compound	symmetry	system	functional	remark	result	experimental value
Zn<sub>2</sub>Cd<sub>2</sub>SSe<sub>3</sub>	P3m1	neutral Zn monovacancy (next to 4 Se), 32-atom simulation cell	HSE06	-	computed largest energy gap near the Fermi level 1.915 eV; computed E<sub>LUMO</sub> − E<sub>HOMO</sub> 0.000 eV	-
Ca2Pd3AgSb4	P-4m2	neutral Ca vacancy, 30-atom cell	LDA	-	density of states N(E) averaged over approximately E<sub>F</sub> ± 0.4 eV 0.456 states/eV per atom	-
VMo<sub>2</sub> intermetallic	Cmcm	(001) surface, 13.0 Å slab	HSE06	doubtful: it includes the strain energy of another functional's geometry	surface formation energy 3.2 J m⁻²	-
PtNi<sub>5</sub>Al<sub>6</sub> intermetallic	Pmmm	neutral Ni monovacancy (site 3 of 3), 24-atom simulation cell	HSE06	-	density of states N(E) averaged over approximately E<sub>F</sub> ± 0.4 eV 0.286 states/eV per atom	-
ZnTe	P63mc	(10-10) surface, 7.4 Å film	LDA	doubtful: it includes the strain energy of another functional's geometry	surface formation energy 0.4 J m⁻²	ZnTe (F-43m): surface energy 0.56 J/m² ((110) face, fracture energy, fracture experiments)
hafnium titanium zirconium oxide Hf<sub>5</sub>TiZr<sub>2</sub>O<sub>2</sub>	I4/mmm	-	MACE-MPA-0 (machine-learned potential)	-	formation enthalpy -1.1 eV atom⁻¹	-
Sc<sub>2</sub>Mn<sub>3</sub>Al intermetallic	R-3m	Lu-for-Sc substitution, 1/8 substitution	r2SCAN	-	substitution energy 0.3 eV	-
CePd₂Al₈	C2/m	-	PBEsol	-	density of states N(E) averaged over approximately E<sub>F</sub> ± 0.4 eV 1.029 states/eV per atom; spin polarization around the Fermi energy 33.61 %; largest local spin magnetic moment μ<sub>spin</sub> 0.476 Bohr magnetons	-
Mg<sub>4</sub>La<sub>2</sub>PtPd intermetallic	Amm2	-	WC	-	density of states N(E) averaged over approximately E<sub>F</sub> ± 0.2 eV 0.575 states/eV per atom	-
hafnium tin sulfide HfSn<sub>2</sub>S<sub>6</sub>	P-3m1	Br-for-S substitution (site 1 of 3), 1/24 substitution	BEEF-vdW	-	substitution energy 0.0 eV	-
YSb<sub>4</sub>Te<sub>7</sub>	P-3m1	Si-for-Sb substitution (6-fold site), 1/12 substitution	PET-OMat-S (machine-learned potential)	doubtful: it includes the strain energy of another functional's geometry	substitution energy 0.6 eV	-
gold indium antimonide Au<sub>4</sub>In<sub>2</sub>Sb	R-3m	(11-20) surface, 3.6 Å slab	PBEsol	-	surface formation energy 0.6 J m⁻²	-